Simulation summary

With PET-OMat-S (machine-learned potential), we obtain for Fe2PtAlC [No. 123] a B_0 of 174 GPa.
Calculations on RuCu2 [P-3m1] with WC yield a computed band-gap energy of 0.0 eV.
With MS-PBEl, we obtain for Ir2PtNi [No. 119] a mean Fermi velocity ⟨v_F⟩ of 3.434 10⁵ m/s.
With DFT-PBEsol, we obtain for cubic CsPbCl3 [No. 221] (remark: without LO-TO splitting) a highest-frequency Γ mode without LO–TO splitting of 138 cm^-1.
Calculations on Pt4NiCu3 [No. 123] (+1.5% uniaxial strain parallel to [100]) with DFT-PBEsol yield a lattice parameter c of 7.061 Å, a calculated density of 16.18 g cm⁻³, a mean nearest-neighbour distance of 2.599 Å, a minimum distance from Ni to its nearest neighbors of 2.591 Å, a largest Ni–ligand distance in the first coordination shell of 2.735 Å and an avg. transverse strain ε_T of -0.601 %.
Calculations on Ta3MoCo3Al [No. 187] with DFT-r2SCAN yield a computed band-gap energy of 0.0 eV.
With DFT-PBEsol, we obtain for Li7Cu [No. 69] an electronic DOS in a window of about ±0.2 eV centered on the Fermi energy of 0.442 states/eV per atom, a Hill shear modulus of 6.41 GPa, an isotropic Young's modulus in the Voigt–Reuss–Hill (VRH) scheme of 17.33 GPa, a VRH Poisson's ratio of 0.352, a longitudinal wave speed c_L in a polycrystal of 4.526 km s⁻¹ and a v_t (polycrystal) of 2.164 km s⁻¹.
With DFT-HSE06, we obtain for Ag2MgS2 [P21/c] a computed smallest direct gap of 1.035 eV.
With DFT-HSE06, we obtain for Ta6MoW4Ir [No. 44] a computed band-gap energy of 0.0 eV.
With MACE-MPA-0 (machine-learned potential), we obtain for ScNbCo4 [No. 216] an atomic volume of 13 Å^3/atom.
With DFT-HSE06, we obtain for scheelite LuNbO4 [I41/a] an atomic volume of 12 Å^3/atom.
With optPBE-vdW, we obtain for C2N2S3 [Pnma] (remark: doubtful) a direction-averaged hole mass m_h (harmonic mean) of 2.796 m_e.